Computed values

When the etch step (*Si)3SiCl + H2O(g) → (*Si)3Si(OH) + HCl(g) (H2O replacing Cl) on Si(111), with one Cl on each top Si atom (1.15 nm² cell) is calculated with HSE06-D3(BJ)//r²SCAN+rVV10 (remark: its k-points omit Γ, so the gap may be too wide), the calculated E_gap (thin slab, incl. surface states, before reaction) is 1.76 eV, the vacuum-aligned HOMO level of the starting slab is -6.33 eV, the vacuum-referenced lowest unoccupied eigenvalue of the slab prior to the step is -4.57 eV, the calculated post-step slab gap (thin slab, incl. surface states, free of gaseous products) is 1.75 eV, the highest occupied energy level of the slab relative to vacuum after the reaction step and removal of any gaseous product is -6.24 eV and the lowest unoccupied eigenvalue of the reacted slab, referenced to the vacuum level, with no gas-phase products present is -4.49 eV.
We ran HSE06-D3(BJ)//r²SCAN+rVV10 on the reaction N-ZrCl2(NH2)* + NH3 → N-ZrCl(NH2)2* + HCl (co-reactant's ligand exchange; following N-H* + ZrCl4 → N-ZrCl3* + HCl and then N-ZrCl3* + NH3 → N-ZrCl2(NH2)* + HCl; the grafted Zr is bonded to one N and three NH2 of the surface) on β-Si₃N₄(0001) surface with 6.0 NH₂/nm² and 6.0 NH/nm² (simulation box cross-sectional area: 1.50 nm2) and found that its calculated energy gap of the unreacted thin slab including surface states is 4.45 eV, its vacuum-referenced highest occupied level of the unreacted slab is -6.20 eV, its lowest unoccupied eigenvalue of the slab prior to the step (E_vac = 0) is -1.74 eV, its calculated E_LUMO − E_HOMO of the thin slab after the step (surface states counted, any volatile product removed) is 4.55 eV, its highest occupied level of the slab relative to the vacuum level after the reaction and removal of any gaseous product is -5.84 eV and its vacuum-aligned lowest empty level of the slab after reaction and purge of any gaseous product is -1.29 eV.
When the reaction AlMe3 → AlMe2* + Me* (dissociative adsorption) on adsorbate-free α-quartz SiO₂(0001) slab capped by siloxane linkages (simulation box cross-sectional area: 1.44 nm2) is calculated with r²SCAN+rVV10 (remark: another bond may react more easily; may be largely strain; one edge is a state of the slab's back), the calculated E_LUMO − E_HOMO of the thin slab with the products on the surface (surface states counted) is 4.86 eV.
We ran HSE06-D3(BJ)//r²SCAN+rVV10 on the etch step (*N)2(*NH)GaF → the surface without it + GaF(g) (GaF leaving; once the site has reacted with 1 HF) on pristine GaN(101̄0) (simulation box with 0.99 nm² in-plane area) and found that its calculated E_gap (thin slab, incl. surface states, before reaction) is 2.89 eV, its vacuum-aligned HOMO level of the starting slab is -6.82 eV, its vacuum-referenced lowest unoccupied eigenvalue of the slab prior to the step is -3.93 eV, its calculated post-step slab gap (thin slab, incl. surface states, free of gaseous products) is 1.06 eV, its highest occupied energy level of the slab relative to vacuum after the reaction step and removal of any gaseous product is -5.80 eV and its lowest unoccupied eigenvalue of the reacted slab, referenced to the vacuum level, with no gas-phase products present is -4.75 eV.